[LDA] (100)-oriented Fe₂CoNi surface (Imm2), 4.9 Å film: theoretical energy gap = 0.00 eV
[PBE0] ordered CdIn₀.₅Ga₁.₅S₄ (C2) (remark: doubtful: it includes the strain energy of another functional's geometry): mixing energy relative to CdIn₂S₄ and CdGa₂S₄ in the Ama2 structure = -14.83 meV atom⁻¹
[vdW-DF-cx] (100)-oriented MnCoGe₂ surface (C2/m), 5.5 Å film (remark: doubtful: it includes the strain energy of another functional's geometry): surface energy per unit area = 1.99 J m⁻²
[GGA-PBE] cubic ZnTe: cell length a = 6.184 Å, crystal density = 5.420 g/cc, mean nearest-neighbour (NN) spacing = 2.678 Å, average distance between Te and its 4 nearest neighbours = 2.678 Å [lab value: a = 6.101 Å, density 5.7 g/cm³ (zincblende)]
[TASK] SiO₂ (P6₂22) (remark: doubtful): hole effective mass mh* harmonically averaged over directions = 3.886 m_e
[GGA-PBEsol] (110)-oriented chalcopyrite CuGaTe₂ surface, 8.6 Å film: theoretical minimum direct band gap = 0.946 eV [lab value: bulk CuGaTe2 (chalcopyrite, I-42d): band gap 1.2 eV (300 K)]
[GGA-PBE] (101̄0)-oriented NbMn surface (R3̄m), 6.0 Å film (remark: doubtful): density of states N(E) averaged over approximately EF ± 0.2 eV = 1.258 states/eV per atom
[PET-OMat-S (machine-learned potential)] MoWO6 (P4mm) (remark: doubtful: the cell and its end members may not have kept one structure): mixing energy relative to WO₃ and MoO₃ in the P4/nmm structure = 8.372 meV atom⁻¹
[r²SCAN] (100)-oriented ZrLi surface (P4/nmm), 7.5 Å film: density of states N(E) averaged over approximately EF ± 0.2 eV = 0.859 states/eV per atom
[SCAN] rock-salt PbSe (Fm-3m), (001) surface, 9.2 Å film: ionization potential (IP) = 4.54 eV
[GGA-PBEsol] (112̄0)-oriented w-AlN surface, 7.8 Å film: electron affinity = 3.01 eV [lab value: AlN (P63mc): electron affinity 1.9 eV]
[LDA] AlSc2N3 (I4/mmm), (001) surface, 19.6 Å film: ionization potential (IP) = 3.39 eV